Computed values

## BH* + * → B* + H* on Ir(211), with * a surface site
harmonic transition-state theory on rev-vdW-DF2 results
remark: this method missed its lab check on barriers; the saddle is mainly another motion than the bond's breaking
lg(k_fwd/s⁻¹) at 200 °C: 10.9
lg(k_fwd/s⁻¹) at 300 °C: 11.3
lg(k_fwd/s⁻¹) at 400 °C: 11.6
log10 k_b (s⁻¹ per site, unit coverages) at 300 °C: 7.2

## reduced-density amorphous InGaZnO4 (ρ = 5.53 g cm⁻³), Ga atom (neighbours O at 1.80, 1.82 and 1.95 Å; H at 1.59 Å; nearest metal Zn at 3.00 Å; 1.59 Å from the defect) at an O vacancy holding one H (charge -1; as H on metal; the missing O was bonded to 1 Ga and 2 Zn; nearest metals Ga at 1.8 Å, Zn at 2.1 Å, Zn at 2.6 Å, In at 2.9 Å and Ga at 3.1 Å)
LAK ΔSCF on r2SCAN geometries results
remark: not checked against measurements; a learned potential made the glass; the structure isn't a minimum in HSE06; it may ionize in a larger cell; metals trap two of the electrons, and in HSE06 such forms are almost never as stable as charge +1; includes a lasting rearrangement of the glass; without the cell's charged background, about 0.2 eV higher per unit of positive charge
Ga 2p core-level shift (CLS) from the mean Ga binding energy in the pristine film: -0.14 eV

## gas-phase reaction MoO2Br2 + SiH(OSiH3)3 → MoH(O)2Br + SiBr(OSiH3)3, second reactant: a molecular model of a hydride; surface modeled: silica
PBE0-D3(BJ)//ωB97X-D3(BJ) results
remark: not checked against measurements
298 K activation enthalpy for the singlet channel measured from the separated-reactant asymptote: 87.1 kJ/mol

## β-Si3N4(0001) slab terminated by 6.0 NH2 and 6.0 NH per square nanometer of surface, I atom (no bond to the surface; accepting 3 H bonds from N) of reacted HI (split into I (with no bond to the surface) and H (on N)), surface coverage 0.67 nm⁻²
r2SCAN on r2SCAN+rVV10 geometries results
remark: other products may be lower
Bader atomic charge q(I) in the electronic ground state: -0.77 e
Bader atomic charge q(I) in the core-hole final state, hole charge counted: 0.06 e
core-hole-induced increase in the adsorbate's Bader electron count (overestimates CT): 0.18

## gas-phase dissociative ionization e⁻ + c-C4H3F5 → C4H2F5 (SMILES FC1[CH]C(F)(F)C1(F)F) + H⁺ + 2 e⁻, parent molecule: 1,1,2,2,3-pentafluorocyclobutane
PBE0-D3(BJ)//ωB97X-D3(BJ) results
thermodynamic threshold (T = 0 K): 17.86 eV

## substitutional Ru on the Al site at the Σ5 (210)[001] symmetric tilt grain boundary in L1₂-ordered Al3Sc, one segregated atom for every 1.12 nm² of boundary
DFT-r2SCAN results
remark: not checked against measurements
Rice-Wang change in work of separation per solute atom, solute left in its as-cleaved position (negative if embrittling): 2.08 eV
change in the Griffith work of interfacial separation due to the solute (solute left at the site where cleavage finds it): 0.30 J m-2
segregation energy at the free surface without solute redistribution after cleavage, zero at a substitutional site in bulk Al3Sc (negative = segregates): 1.11 eV

## an SnS-type monolayer of SnSe at the transition state of uniform polarization reversal, doped by two symmetric gates, carriers at 300 K, atoms held fixed
r2SCAN+rVV10 results
remark: not checked against measurements
electronic free energy relative to its polar form with 10×10¹³ holes per cm²: 51.39 meV per 4-atom cell
electronic free energy relative to its polar form with 3×10¹³ holes per cm²: 59.35 meV per 4-atom cell
electronic free energy relative to its polar form with 1×10¹³ holes per cm²: 63.70 meV per 4-atom cell
electronic free energy relative to its polar form with no carriers: 66.5 meV per 4-atom cell
electronic free energy relative to its polar form with 1×10¹³ electrons per cm²: 60.34 meV per 4-atom cell
electronic free energy relative to its polar form with 3×10¹³ electrons per cm²: 49.33 meV per 4-atom cell

## outward diffusion of O at the Al-terminated Al3Ti(110) surface, 1.4 O atoms/nm², from its most stable site 2.15 to 5 Å deep to that up to 2.15 Å deep
BEEF-vdW + harmonic transition-state theory on rescaled rev-vdW-DF2 geometries and vibrations results
remark: not checked against measurements
common logarithm of the first-order rate constant (s⁻¹) at 200 °C: 10.6
common logarithm of the first-order rate constant (s⁻¹) at 300 °C: 10.9
common logarithm of the first-order rate constant (s⁻¹) at 400 °C: 11.2

## diamond cubic silicon, substitutional Nb dopant, 1 × 10^20 defects per cm^3, each with charge -1 and 2 unpaired electrons, no phonon scattering by free carriers
PBEsol (partly with r2SCAN force constants) + T-matrix and Boltzmann transport results
remark: the same calculation in r2SCAN missed its lab check on dopants that give free carriers; leaves out scattering by the defect's spin or reorientation; from a small supercell, whose images affect the defect strongly
thermal conductivity (lattice part, 200 K): 77.6 W/(m K)
thermal conductivity (lattice part, 400 K): 43.8 W/(m K)
thermal conductivity (lattice part, 600 K): 31.3 W/(m K)

## an O vacancy near the interface of amorphous Al2O3 on amorphous In3GaZn2O8, 0.6 Å into the amorphous In3GaZn2O8 from interface 2, total charge 0, reaction: the O vacancy + H2 → 2 H on its cations
RPBE results
remark: one path at one site in one model; more than one step, with one saddle converged; the products have a lower arrangement; a lower spin state wasn't relaxed; not checked against measurements
reverse barrier: 0.78 eV

## dissociative ionization of gaseous MoH4 into MoH3 + H⁺ + 2 e⁻ by electron impact
CCSD(T)//ωB97X-D3(BJ) results
remark: not checked against measurements
thermodynamic threshold (T = 0 K): 16.05 eV

## gaseous SiOCl(OH)⁺, doublet, cation of: chloro(hydroxo)oxosilicon
ωB97X-D3(BJ) results
shortest center-to-ligand Si-O distance: 1.558 Å
largest Si–O separation between centre and ligand: 1.621 Å
Si–Cl separation: 1.931 Å
smallest Cl–Si–O valence angle: 117 degrees
max. bond angle Cl-Si-O: 122 degrees
O-Si-O bond angle: 121 degrees

## bare wurtzite ZnO(10-10), ordered monolayer of the phosphonic acid C8H19O3P (R-PO(OH)2 → RPO3H* + H*, R = octyl, H* on a surface anion), Γ = 2.39 molecules nm⁻², 2/cell
BEEF-vdW on rev-vdW-DF2 geometries results
remark: not checked against measurements; protons moved, so the layer isn't quite the equation's product
grafting energy per molecule from the vapour onto the ungrafted surface (favourable when negative): -3.43 eV

## a-SiBCN containing 8 at.% H (Si28B24N54C8H10 cell), reaction B-N + H2O → B-OH + H-N of one molecule with one B-N bond, at a typical 1.43 Å bond making B–N–B angles of 111° and 123°, target B bonded to 3 N, leaving N to 3 B
rev-vdW-DF2 on r2SCAN+rVV10 geometries results
remark: barely checked against measurements; the glass is a bond-switching model; this glass's gap and easiest reactions may be those of defects; probably about 0.2 eV too low, to judge by coupled cluster on molecules; the attacked bond doesn't fully break
E(TS) − E(free molecule) − E(empty glass): 0.95 eV
transition-state energy above the molecule's lowest state beside the bond: 1.61 eV

## non-crystalline In–Ga–Zn oxide with [In]:[Ga]:[Zn] = 1:1:4, O atom (bonded to 2 Ga and 2 Zn; 2.94 Å from the defect) at an O vacancy holding one H (charge +1; as H on metal; the missing O was bonded to 1 In, 1 Ga and 2 Zn; nearest metals Ga at 1.9 Å, Zn at 2.0 Å, In at 2.5 Å, Zn at 2.6 Å and Zn at 3.3 Å)
HSE06 on r2SCAN geometries results
remark: such values missed their lab check; a learned potential made the glass
electric quadrupole coupling constant C_Q of the O-17 nucleus: 2.83 MHz

## unsupported (111) nanosheet comprising 5 cationic layers of m-HfO2 (P21/c), NH groups replacing surface oxygen one for one, 4 per 49 Å² on each face
r2SCAN+rVV10 results
remark: not checked against measurements
diagonal component of the surface stress tensor along the 7.26 Å cell edge (tension positive): 3.27 N/m
surface stress component perpendicular to the 7.26 Å axis (positive in tension): 1.16 N/m
magnitude of the surface stress f_xy (x along the 7.26 Å cell edge): 1.24 N/m

## gaseous [V(NEtMe)4]2
ωB97M(2)//PBE0-D3(BJ) results
remark: a ground state's spin is unsure
singlet–triplet gap, E(triplet) − E(singlet): 0.2 kJ/mol

## gas-phase ion-pair dissociation e⁻ + HfCl4 → HfCl3⁺ + Cl⁻ + e⁻
PBE0-D3(BJ)//ωB97X-D3(BJ) results
remark: not checked against measurements
thermodynamic threshold (T = 0 K): 9.41 eV

## supported Au_4 cluster on θ-TaN(0001) terminated by a complete NH layer at the next N positions, lowest-energy structure found, unreacted with the surface
DFT-PBEsol results
remark: the same calculation in r2SCAN+rVV10 missed its lab check; a larger cell may hold a lower, longer shape; an idealized termination
E_b/n relative to isolated adatoms (positive = attractive): 0.86 eV
energy cost of splitting off one atom as an isolated adatom: 1.18 eV
E_f/atom, referenced to the bulk metal: 1.51 eV
E_b = (E_slab + n E_atom − E_cluster/slab)/n: 2.22 eV
dissociation energy into adsorbed 2-atom and 2-atom clusters: 1.21 eV

## P42/nmc-phase HfO2 whose cation sites are 9.38% Cd and whose O sites are 4.69% vacant, the vacancies compensating the dopant, σ = 0, single SQS configuration, Hf29Cd3O61
DFT-PBEsol results
remark: not checked against measurements; the tetragonal cell is distorted, and is tetragonal only on average
min(a_pc, b_pc, c_pc): 5.085 Å
median of the three pseudocubic lattice parameters: 5.087 Å
long-axis lattice parameter of the pseudocubic cell: 5.128 Å

## 3-monolayer MoSe2 film with AbA–BcB–CaC stacking order, stacking written from the bottom layer up, anion sites capitalized, field-effect doping with two symmetric gates, 300 K electronic temperature, no relaxation upon doping
DFT (LDA) results
remark: not checked against measurements
proportion of carriers residing in layer 1 from the bottom for a total sheet electron density of 1×10¹³ cm⁻²: 0.39
proportion of carriers residing in layer 2 from the bottom for a total sheet electron density of 1×10¹³ cm⁻²: 0.44
proportion of carriers residing in layer 3 from the bottom for a total sheet electron density of 1×10¹³ cm⁻²: 0.17
proportion of carriers residing in layer 1 from the bottom for a total sheet electron density of 3×10¹³ cm⁻²: 0.38
proportion of carriers residing in layer 2 from the bottom for a total sheet electron density of 3×10¹³ cm⁻²: 0.41
proportion of carriers residing in layer 3 from the bottom for a total sheet electron density of 3×10¹³ cm⁻²: 0.20

## free pair of neutral indium and hafnium atoms, lowest state found, φ defined by V(r) = (Z_1Z_2e²/4πε_0r)φ(r)
scalar-relativistic r2SCAN results
remark: not checked against measurements
screening function Φ(R = 0.9 Å): 0.00740
screening function Φ(R = 1 Å): 0.00515

## conversion of adsorbed CH2C(CH)N and adsorbed oxygen into adsorbed CHC(CH)N and adsorbed OH on Mo(111)
rev-vdW-DF2 results
remark: not checked against measurements
ΔE of reaction with adsorbates at infinite separation: 0.40 eV

## hexagonal gallium nitride, B at an interstitial site, charge state +3, free-carrier scattering neglected, defect concentration 1 × 10²⁰ cm⁻³, directionally averaged
PBEsol (partly with r2SCAN force constants) + T-matrix and Boltzmann transport results
remark: the same calculation in r2SCAN missed its lab check on dopants that give free carriers; the defect's scattering is probably a little low; from a small supercell, whose images affect the defect strongly; rough, as an atom is too loosely held to be harmonic; the force constants are rough
lattice thermal conductivity at 300 K with defect scattering from force-constant changes only (defect mass neglected): 45.2 W/(m K)